Computed values

According to hybrid DFT (HSE06), ScAgCuSi in F-43m has a softest optical mode frequency at q = 0 (negative if unstable) of 113.5 1/cm.

At the rVV10 level, MgV2Br6 in C2/m (at the lattice parameters of MgV2Cl6) shows a softest optical mode frequency at q = 0 (negative if unstable) of 62.78 1/cm.

According to MACE-MPA-0 (machine-learned potential), VCr3Se3S3 in P1 (remark: not the ground state) has an average volume per atom of 19 Å^3/atom.

At the rVV10 level, PtNiS4 in C2/m shows an incompressibility of 58 GPa.

According to MACE-MPA-0 (machine-learned potential), VNbCN in P4/nmm (remark: doubtful: it relaxed to a cell whose proportions differ from the given one's by over 8%) has a softest optical mode frequency at q = 0 (negative if unstable) of -171.7 1/cm.

At the hybrid DFT (HSE06) level, V2CuRuNi2Ga2 in C222 shows an average volume per atom of 12 Å^3/atom.

At the r2SCAN+D3(BJ) level, ordered AuGaSe1.5S0.5 in Pm shows a formation energy from the elements of -0.5 eV atom⁻¹.

According to DFT-PBEsol, moganite (silica) (+1.5% isotropic strain within the (100) plane) has a softest optical mode frequency at q = 0 (negative if unstable) of 51.09 1/cm, a ⟨ε∞⟩ of 2.420 and a n∞ (orientational average) of 1.556. When unstrained SiO2 (amorphous) is measured, the electronic permittivity is 2.13. When unstrained SiO2 (phase not stated) is measured, the refractive index is 1.55 (average index).

According to DFT-PBEsol, ScAlSi in I4/mmm (at the lattice parameters of ScAlGe) has a calculated band-gap energy of 0.0 eV.

At the DFT (r2SCAN) level, elpasolite K2LiScF6 in Fm-3m shows a density ρ of 3.042 g cm⁻³, a mean nearest-neighbor separation of 2.189 angstrom, a lattice parameter a of 8.107 angstrom and a mean distance d_avg of the 6 nearest atoms from the Sc site of 2.017 angstrom.

At the DFT-PBEsol level, PbCd2SeTe2 in Cm (under uniaxial strain of +0.75% in the [010] direction) shows an energy difference ΔE with respect to the unstrained lattice of 0.179 meV per atom and a uniaxial normal stress (compression negative) of 0.218 GPa.

At the DFT (LDA) level, lithium barium fluoride in Pm-3m shows a calculated band-gap energy of 6.6 eV. In experiments on LiBaF3 (Pm-3m), the band gap is 9.8 eV.

According to Stillinger-Weber (force field), ordered Cd0.6Zn0.4S0.2Te0.8 in Cm has a softest optical mode frequency at q = 0 (negative if unstable) of 57.51 1/cm.

At the DFT (r2SCAN) level, ordered CuInS0.5Te1.5 in C2 shows a formation energy from the elements of -0.4 eV atom⁻¹.

According to RS-DDH, F in R-3m (at 1.5 GPa) has a calculated band-gap energy of 9.6 eV.

At the DFT-PBEsol level, gallium monoxide in Immm shows an average volume per atom of 13 Å^3/atom.

According to hybrid DFT (HSE06), Pb3GeS4 in R-3m has an average volume per atom of 25 Å^3/atom.

At the DFT-PBEsol level, TiAlSb in P4/nmm shows an average volume per atom of 19 Å^3/atom.

According to DFT (r2SCAN), FeB-type titanium monosilicide in Pnma has a resistivity ρ at 300 K of 21 micro-ohm cm. Experiment gives it a resistivity of 63 μΩ cm (298 K).

According to DFT-PBEsol, Ta3Nb2CN4 in P-6m2 has a mean density of states in a window of roughly ±0.2 eV centred on EF of 0.300 states/eV per atom, a shear modulus (VRH average) of 225.9 GPa, a Hill-averaged Young's modulus of 554.7 GPa, an elastic modulus C11 of 622.6 GPa, an elastic modulus C12 of 206.1 GPa and an elastic modulus C13 of 144.9 GPa.

At the PBEsol+D3(BJ) level, AlSiP in P3m1 (-4.5% isotropic strain within the (0001) plane) shows an average volume per atom of 19 Å^3/atom.

According to HSE06+D3(BJ), Hf3SSe3Te2 in P3m1 has an average volume per atom of 25 Å^3/atom.

According to DFT (r2SCAN), HgMn3Se3Te in P3m1 (remark: not the ground state) has an average electron effective mass of 0.08 m0.

According to hybrid DFT (HSE06), CsRbAuI in F-43m has a calculated min. direct gap of 3.633 eV.